* ZnPd₂Mg₈(201) slab (C2/m, no. 12), outermost layer Mg, subsurface Mg and Mg: DFT-r2SCAN surface energy 0.85 J/m^2
* MgB2C2 (Pnnm), (010) surface, ending in half a plane of Mg over BC: DFT-r2SCAN surface energy 1.51 J/m^2
* HfZrAu4 (P4/mmm), (100) surface, ending in half a plane of ZrAu2 over HfAu2: DFT-r2SCAN surface energy 1.69 J/m^2
* PbAgHo(10-10) slab (P6₃mc, no. 186), outermost layer a half-occupied layer of Ho, subsurface AgPb: DFT-r2SCAN surface energy 1.25 J/m^2
* SmPdSb (P63/mmc), (10-10) surface, ending in half a plane of Sm over PdSb: DFT-r2SCAN surface energy 1.24 J/m^2
* ZrGd₂O₅(001) slab (Cmcm, no. 63), outermost layer Gd, subsurface O: DFT-r2SCAN surface energy 1.33 J/m^2
* CsYP2O7 (P21/c), (110) surface, ending in O over CsO and Cs: DFT-r2SCAN surface energy 0.51 J/m^2
* tantalum monohydride(111) slab (Cccm, no. 66), outermost layer H, subsurface 2 Ta: DFT-r2SCAN surface energy 1.62 J/m^2
* 1T-TiTe2 (P-3m1), (0001) surface, ending in Te over Ti: r2SCAN+rVV10 surface energy 0.19 J/m^2
* Ta2NiP (P21/m), (10-1) surface, ending in P over Ta: DFT-r2SCAN surface energy 2.79 J/m^2
* chalcopyrite silver aluminum telluride(102) slab, outermost layer Te, subsurface Ag₂Al₂Te₂: r2SCAN+rVV10 surface energy 0.48 J/m^2
* Ag₂Ca₃Sr₂(001) slab (C2/m, no. 12), outermost layer Ca, subsurface Ag: DFT-r2SCAN surface energy 0.52 J/m^2
* Ge4Te3Se (P2/c), (010) surface, ending in 2 Te over 2 Ge: r2SCAN+rVV10 surface energy 0.36 J/m^2
* double perovskite RuHoSr₂O₆(010) slab, outermost layer O, subsurface O and Sr: DFT-r2SCAN surface energy 1.36 J/m^2
* chalcopyrite SnBeAs₂(101) slab (I-42d, no. 122), outermost layer a half-occupied layer of As, subsurface Sn: DFT-r2SCAN surface energy 1.03 J/m^2
* CuTe2I (P21/c), (100) surface, ending in I over Cu: r2SCAN+rVV10 surface energy 0.33 J/m^2
* ZrFe4Al8 (I4/mmm), (110) surface, ending in half a plane of Fe over 2 Al: DFT-r2SCAN surface energy 2.10 J/m^2
* ZnNiCa₂(10-1) slab (P2₁/m, no. 11), outermost layer 2 Ca, subsurface Zn: DFT-r2SCAN surface energy 0.47 J/m^2
* PdAgF₆(001) slab (P-1, no. 2), outermost layer a half-occupied layer of Ag, subsurface 3 F: DFT-r2SCAN surface energy 0.55 J/m^2
* Ta₅Sb₄(310) slab (I4/m, no. 87), outermost layer Sb (out of TaSb), subsurface Ta, Sb, Ta (out of TaSb) and Ta: DFT-r2SCAN surface energy 1.04 J/m^2
* VSnO₂(10-11) slab (R-3m, no. 166), outermost layer a half-occupied layer of Sn, subsurface O: DFT-r2SCAN surface energy 0.75 J/m^2
* bismuth tantalate(010) slab (Pnc2, no. 30), outermost layer O, subsurface O and BiTa: DFT-r2SCAN surface energy 0.59 J/m^2
* BaGa₂O₇B₂(01-12) slab (R32, no. 155), outermost layer O (out of OB), subsurface B (out of OB) and O: DFT-r2SCAN surface energy 1.42 J/m^2
* chondrodite (Mg₅Si₂O₈F₂), (100)-oriented surface, outermost layer Mg, subsurface F: DFT-r2SCAN surface energy 1.31 J/m^2